Calculations on Cl on O's site next to Si on Zr's site in monoclinic ZrO2 (P21/c) (charge +1, at a 3-fold site of O, C1 symmetry) with HSE06 at r2SCAN's lattice yield an average distance between the defect Si atom and 2 neighboring O atoms of 1.739 Å.
With PBEsol at r2SCAN's lattice, we obtain for a lithium-for-gallium substitution complexed with a silicon-for-gallium substitution in β-gallium oxide (C2/m, #12) (charge state +1, 4-fold coordinated Ga site, C1 symmetry) an average distance between the defect Si atom and 2 neighboring O atoms of 1.642 Å.